optB88-vdW//rev-vdW-DF2 run on Ti₅Si₃(0001) surface (P6₃/mcm, #193), outer planes as cut: Ti3Si3/Ti2/Ti3Si3/Ti2 at depths of 0.0/1.3/2.6/3.8 Å (remark: not checked against measurements) finished: surface energy (at mid-range chemical potentials) = 2.00 J m⁻²
HSE06 on r2SCAN+rVV10 geometries run on a free-standing (010) film of 6 cation layers cut from monoclinic (P21/c) ZrO2, with 1 × (O added as a peroxide) on each face per 27 Å² cell (remark: not checked against measurements) finished: surface energy (mean of both faces, relative to the crystal and free O2 at 0 K) = 1.34 J m⁻², E − E_ref (ref.: bulk monoclinic P21/c with isolated O₂ at 0 K) = 373.8 meV per cation, E_ads per O bound as peroxide (vs. bare film + O₂, negative if favorable) = 0.074 eV, magnitude of the vacuum-level step across the film = 0.00 eV, ionisation potential shift relative to the clean slab (measured from the bulk valence band maximum, averaged over the two faces) = 0.02 eV
one-shot HSE06 on r2SCAN+rVV10 orbitals and geometries run on isolated slab of 6 cation layers cleaved from bulk brookite TiO₂ parallel to (100), Miller indices referred to a 9.2 × 5.4 × 5.1 Å cell, 1 HF adsorbed per 28 Å² surface cell on each side (remark: not checked against measurements) finished: surface energy (mean of both faces, relative to the crystal and free HF at 0 K) = 0.12 J m⁻², total-energy change on adsorption per HF added to the pristine slab (negative if stabilizing) = -1.482 eV
RPBE on rescaled PBEsol geometries run on MoSi2, (210) surface, C11b structure, unreconstructed, vicinal to (110) (remark: not checked against measurements) finished: surface energy = 2.22 J m⁻²
LDA on r2SCAN+rVV10 geometries run on substrate-free HfO₂ film 12 cation layers thick, cut parallel to the (100) plane of the monoclinic P21/c crystal, adsorbate-free (remark: not checked against measurements) finished: surface energy (mean of both faces) = 2.03 J m⁻², energy above the bulk monoclinic (P21/c) polymorph = 287.8 meV per cation, magnitude of the vacuum-level step across the film = 0.00 eV
PBEsol on r2SCAN+rVV10 geometries run on freestanding Hf₀.₅Zr₀.₅O₂ membrane with (110) faces and 6 cation layers, derived from the tetragonal P42/nmc polymorph, hkl for a 3.6 × 3.6 × 5.2 Å cell, Hf/Zr planes alternating, 1 × (O → 2 F) per face per 26 Å² (remark: not checked against measurements; it may have no barrier to the lower form; only metastable) finished: surface energy (mean of both faces, relative to the crystal and free HF and H2O at 0 K) = 0.33 J m⁻², energy with respect to the bulk monoclinic (P21/c) phase and isolated HF and H₂O molecules at 0 K = 195.6 meV per cation, E(products) − E(reactants) per O replaced by 2 F when the clean slab reacts with HF and liberates H₂O = -2.515 eV, magnitude of the vacuum-level step across the film = 0.05 eV
r2SCAN+rVV10 on rescaled PBEsol geometries run on Ru (P63/mmc), (10-12) surface, unreconstructed, terrace ending in a close pair of planes, vicinal to (10-11), lowest-energy edge termination in PBEsol, whose least coordinated atom is Ru with 7 neighbours (remark: not checked against measurements) finished: surface energy = 3.70 J m⁻²
r2SCAN on r2SCAN+rVV10 geometries run on free-standing (100) film of 6 cation layers cut from body-centred tetragonal (P42/mnm) AlN, clean slab, indexed to a 5.3 × 5.3 × 3.1 Å bulk cell (remark: not checked against measurements) finished: surface energy (mean of both faces) = 1.76 J m⁻², E_rel (ref. bulk WZ, P63mc) = 362.6 meV per cation, energy of the crystal that it was cut from relative to the bulk wurtzite (P63mc) phase = 63.7 meV per cation, magnitude of the vacuum-level step across the film = 0.00 eV
optB88-vdW//rev-vdW-DF2 run on Rh₂Si(012) surface (Pnma, #62), outer planes as cut: Si/Rh/Rh/Rh2 at depths of 0.0/0.2/0.3/0.9 Å, axes: 5.5 × 3.9 × 7.4 Å (remark: not checked against measurements) finished: surface energy = 2.20 J m⁻²
optB88-vdW//rev-vdW-DF2 run on HfSi (Pnma), (101) surface, outer planes as cut: Si/HfSi/Hf/Hf at depths of 0.0/0.4/1.5/1.9 Å, axes: 6.9 × 3.8 × 5.2 Å (remark: not checked against measurements) finished: surface energy = 2.22 J m⁻²
LDA on rescaled PBEsol geometries run on Al(331) surface (Fm3̄m, #225), vicinal to (111), no surface reconstruction (remark: not checked against measurements) finished: surface energy = 1.13 J m⁻²; vs measured: Al (fcc, Fm-3m): mean surface energy 1.1 J/m²
LDA on r2SCAN+rVV10 geometries run on free-standing α-Al₂O₃(101̄0) slab (corundum, R3̄c) with 6 cation layers, clean slab, indexed to a 4.8 × 4.8 × 13.0 Å bulk cell (remark: not checked against measurements) finished: surface energy (mean of both faces) = 2.57 J m⁻², energy relative to the bulk α (corundum, R-3c) phase = 822.2 meV per cation, magnitude of the vacuum-level step across the film = 0.00 eV